DFT results

TiVMnN [I4mm]; r2SCAN; mean Bader effective charge Q$_B$ of Ti 1.57 e; mean Bader effective charge Q$_B$ of V 0.61 e; mean Bader effective charge Q$_B$ of Mn -0.37 e; mean Bader effective charge Q$_B$ of N -1.82 e
silver hexafluorotantalate (AgTaF$_6$) [R$\bar{3}$, rhombohedral]; r2SCAN; splitting of the top two valence bands 0.00 eV
Sr2Rh3CuZn4 [P-4m2]; r2SCAN; real part ε$_1$ of the complex permittivity for 633 nm light -5.6; imaginary relative permittivity (2nk) at 633 nm 17
SrPtAl$_2$ intermetallic [Cmcm, orthorhombic]; r2SCAN; cell volume per atom 22.3 A^3/atom
Ba5CrN5 [C2/m]; r²SCAN+rVV10; second-order elastic constant C$_{46}$ -0.6 GPa
BaAgTeBr [P4/nmm, tetragonal]; r²SCAN+rVV10; energy above hull (E$_{hull}$) 44 meV per atom; cohesive energy (E$_{coh}$) 3.83 eV/atom; calculated density 6.23 g/cm^3; formation enthalpy with spin-orbit coupling -1.482 eV/atom
strontium lanthanum phosphide (SrLa$_4$P$_5$) [Immm, orthorhombic]; r²SCAN+rVV10; bulk modulus K 70 GPa
EuCu3Fe4O12 [Im-3]; r²SCAN+U; maximum local spin magnetic moment μ$_{spin}$ within a sphere 6.10 μ_B
RbSbSeO6 [P312]; r2SCAN; principal component of the electric field gradient at the rubidium site -7.63 ×10²¹ V/m²; Rb quadrupolar asymmetry parameter η$_Q$ 0.00; magnitude of e²qQ/h at the Rb site 24.6 MHz; highest nuclear quadrupole resonance frequency of rubidium 12.3 MHz; principal component of the electric field gradient at the antimony site 6.28 ×10²¹ V/m²; Sb quadrupolar asymmetry parameter η$_Q$ 0.00
LaPtGa2 [Cmcm]; r2SCAN; imaginary part of the interband dielectric function at 0.5 eV 69; imaginary part of the interband dielectric function at 0.75 eV 51; imaginary part of the interband dielectric function at 1 eV 35; imaginary part of the interband dielectric function at 1.25 eV 31; imaginary part of the interband dielectric function at 1.5 eV 21; imaginary part of the interband dielectric function at 2 eV 12
calcium gallium tin nitride (Ca$_2$GaSnN) [P2$_1$/m, monoclinic]; r2SCAN; second-order elastic constant C$_{46}$ 8.1 GPa
LaPdP [P63/mmc]; r2SCAN; plasma frequency ω$_p$ 1.46 eV; square root of the mean-square Fermi velocity 3.14 ×10⁵ m/s; figure of merit ρ$_{0λ}$ 90.1 ×10⁻¹⁶ Ω m²; lowest plasma frequency ω$_p$ 0.99 eV; plasma frequency along the direction where it is highest 1.65 eV; product of resistivity and electron mean free path along the most favourable axis 81.7 ×10⁻¹⁶ Ω m²
GdUH$_2$I$_4$ [P$\bar{6}$m2, hexagonal]; r²SCAN+rVV10; U local moment 2.36 μ_B
NiInSn$_3$ intermetallic [C2/m, monoclinic], tin-119 Mössbauer spectra; r2SCAN; mean isomer shift δ with respect to CaSnO$_3$ or SnO$_2$ 2.47 mm/s
Cs$_4$As$_2$S$_5$ [Cm, monoclinic]; r²SCAN+rVV10; heat of formation -1.01 eV/atom
Hf$_3$CoPd$_2$Al$_3$ intermetallic [P$\bar{6}$2m, hexagonal]; r2SCAN; intensity reflection coefficient at 450 nm 49 %; intensity reflection coefficient at 550 nm 60 %; intensity reflection coefficient at 633 nm 56 %; intensity reflection coefficient at 650 nm 55 %
RbNdP4O12 [P21/c]; r2SCAN; splitting of the top two valence bands 0.00 eV
TlScIn2Cl6 [R-3]; HSE06; calculated direct gap E$_g$^dir 3.63 eV; calculated band gap in the presence of spin-orbit coupling 3.47 eV; calculated minimum direct band gap with spin-orbit coupling 3.53 eV
potassium lead zirconium oxide (K$_2$PbZr$_3$O$_8$) [R3m, rhombohedral]; r2SCAN; splitting of the top two valence bands 0.42 eV
titanium ruthenium arsenide (TiRuAs) [Pnma, orthorhombic]; r2SCAN; volume-normalized absorption cross section of a small nanosphere in water (400–700 nm) 12 μm²/μm³; volume-normalized absorption cross section of a small nanosphere in water (700–1350 nm) 3.4 μm²/μm³
ordered Cu$_3$Sn$_{0.5}$Ge$_{0.5}$ [Pmm2, orthorhombic]; r2SCAN; per-atom electron population of the occupied Ge(4s) states 1.6; centroid of the occupied Ge 4s PDOS (E$_F$ = 0) -9.10 eV; per-atom electron population of the occupied Ge(4p) states 3.5; centroid of the occupied Ge 4p PDOS (E$_F$ = 0) -4.18 eV
RuMo2S4 [P-1]; r2SCAN; electron effective mass at 7° from the c axis 0.29 m_0; electron mass 9° off the a-axis 0.95 m_0; effective electron mass at 9° to the b* axis 3.3 m_0
C$_{21}$H$_{14}$F$_2$OS [P2$_1$, monoclinic]; r²SCAN+rVV10; magnitude of e²qQ/h at the S site 44.8 MHz; highest nuclear quadrupole resonance frequency of sulfur 24.0 MHz
hexagonal gadolinium indate; r2SCAN; m$_e$* 0.40 m_0